r²SCAN run on chalcopyrite CGSe (No. 122), (101) face, Cu-terminated, with Se and Cu beneath and, on the other side, Se-terminated, with Ga, Se and Ga beneath finished: mean specific surface energy = 0.47 J/m2, half the trace of the mean surface stress tensor (tensile positive) = 0.1 N/m
HSE06 run on HfP2S6 (Fdd2), As on S's site, site 16b at 0.01 0.23 0.17 finished: (+2/+1) defect level above the top of the valence band = 0.39 eV, (+2/+1) defect level below the bottom of the conduction band = 2.86 eV, (+1/0) defect level above the top of the valence band = 0.94 eV, (+1/0) defect level below the bottom of the conduction band = 2.30 eV, (0/−1) defect level above the top of the valence band = 1.83 eV, (0/−1) defect level below the bottom of the conduction band = 1.42 eV
HSE06 run on MgZnO2 (Pmc21), N on O's site, site 2a at 0 0.16 0.62 finished: PL FWHM (300 K, hole capture, initial charge -1) = 0.58 eV
HSE06 run on B2BiLuO6 (No. 148), Sn on the Bi site finished: (+1/−1) defect level above the top of the valence band = 2.80 eV, (+1/−1) defect level below the bottom of the conduction band = 2.45 eV
r2SCAN+rVV10 run on N2PdSe (No. 63), (010) face, terminated by 2 N, with Se beneath finished: WF = 5.21 eV
HSE06 run on HfO2 (Pca21), Ti on Hf's site next to interstitial H (remark: some electrons of Ti_Hf–H_i(-6) may be the host's own; Ti_Hf–H_i(-6) may not be converged) finished: (−3/−6) defect level above the top of the valence band = 5.91 eV, (−3/−6) defect level below the bottom of the conduction band = 0.17 eV
r2SCAN+rVV10 with HSE06 band edges run on Mg2Te3Zn (No. 9), Fe on the Mg site, site 4a at 0 0.08 0 (remark: further charges may be stable) finished: zero-phonon line for hole capture in charge state -1 = 2.16 eV, reorganisation energy λ for hole capture by a centre of charge -1 = 0.15 eV, PL peak position for radiative hole capture by the -1 charge state = 2.01 eV, PL FWHM (300 K, hole capture, initial charge -1) = 0.21 eV
r²SCAN run on Ni2Pt7 (No. 162), (0001) face, terminated by 3 Pt, with Ni2Pt beneath finished: atom-projected moment m of the Ni atoms closest to the surface = 1.29 Bohr magnetons
r²SCAN run on CuAl2-type dichromium boride, dilute-limit Al incorporation (remark: it replaces Cr; with a chemical potential of 0.0 eV for the replaced atom) finished: solution enthalpy referenced to the pure solute element = 0.03 eV
r²SCAN run on Fe2NZr4 (No. 227), dilute O on the N site finished: solution enthalpy at the solid solubility limit = -0.05 eV, solute-induced volume change = -0.1 Å³ per solute atom
r²SCAN run on 4H-carborundum, Cl_{i} migration, q = +1 finished: migration energy for two-dimensional diffusion in the (0 0 1) plane = 1.97 eV, E_m (3D, upper bound) = 2.34 eV
r2SCAN+rVV10 with HSE06 band edges run on Ac2Cs2Se6Zr (No. 12), vacancy on the Zr sublattice (remark: further charges may be stable) finished: (+2/0) defect level above the top of the valence band = 0.89 eV, (+2/0) defect level below the bottom of the conduction band = 1.79 eV, (0/−3) defect level above the top of the valence band = 1.42 eV, (0/−3) defect level below the bottom of the conduction band = 1.26 eV, (−3/−4) defect level above the top of the valence band = 1.76 eV, (−3/−4) defect level below the bottom of the conduction band = 0.92 eV
r2SCAN+rVV10 with HSE06 band edges run on příbramite (copper antimony diselenide) (No. 62), N on the Se site, site 4c at 0.12 0.25 0.32 finished: (0/−1) defect level above the top of the valence band = 0.02 eV, (0/−1) defect level below the bottom of the conduction band = 1.18 eV
r²SCAN run on hexagonal lanthanum sesquioxide (No. 164), N-Ge pair (N_{O}–Ge_{La}) (remark: Ge_La–N_O(+5) may not be converged) finished: metastable (+5/+4) defect level above the top of the valence band = 0.76 eV
r²SCAN run on LaCuGe2 (Cmcm), (001) surface, ending in LaCuGe2 over LaCuGe2 finished: mean in-plane tensile surface stress = 1.5 N/m
r2SCAN+rVV10 run on Br8CaSn3 (No. 166) finished: calculated band gap of the monolayer = 2.78 eV, calculated E_g,dir (monolayer) = 3.29 eV, calculated SOC-included band gap E_g of the monolayer = 2.71 eV
r²SCAN run on Zn3(HPO4)(SeO3)2·H2O (No. 2), (011) face, ZnHSe-terminated, with O beneath finished: H surface-atom displacement along the outward normal, referenced to the slab center = -0.84 Å, Se surface-atom displacement along the outward normal, referenced to the slab center = 0.20 Å, Zn surface-atom displacement along the outward normal, referenced to the slab center = -0.74 Å
r²SCAN run on δ-dinickel silicide, neutral vacancy on the Si sublattice, Si-rich finished: E_f (unrelaxed) = 2.30 eV, change in total magnetic moment = 0.0 Bohr magnetons
HSE06 run on bixbyite diindium trioxide (No. 206), vacancy-F pair (V_{In}–F_{O}) (remark: the host may rearrange around F_O–v_In(+2)) finished: defect magnetic moment μ in the q = +2 state = 2 Bohr magnetons
HSE06 run on CuAu-I ordered As2GaIn (No. 115), Si-S pair (Si_{In}–S_{As}), an ordered alloy finished: binding energy of the complex for Fermi level at the valence band maximum (positive means attraction) = -0.65 eV, binding energy of the complex for Fermi level in the middle of the gap (positive means attraction) = -0.65 eV, binding energy of the complex for Fermi level at the conduction band minimum (positive means attraction) = -0.65 eV, binding energy of the complex for neutral pair from neutral constituents (positive means attraction) = -0.65 eV
HSE06 run on disilicon dinitride oxide (No. 36), silicon–oxygen divacancy (V_{Si}–V_{O}) (remark: v_Si can rearrange into a lower defect) finished: binding energy of the complex for neutral pair from neutral constituents (positive means attraction) = 3.09 eV
r²SCAN run on B2Ru2Sm (No. 70), (010) face, B-terminated, with SmRu2 beneath finished: B surface-atom displacement along the outward normal, referenced to the slab center = -0.27 Å
r2SCAN with HSE06 band edges run on hafnium vanadate (No. 205), Mo on the vanadium site (remark: further charges may be stable) finished: unpaired-electron count n_unp at a net charge of +1 = 0.00, unpaired-electron count n_unp at a net charge of 0 = 1
r2SCAN+rVV10 with HSE06 band edges run on Ge2SSe (No. 26), Nd on the Ge site, site 2a at 0 0.11 0, in the growth that favours it most finished: formation energy (charge +1, Fermi level at VBM) = 0.37 eV, formation energy (charge -1, Fermi level at VBM) = 2.56 eV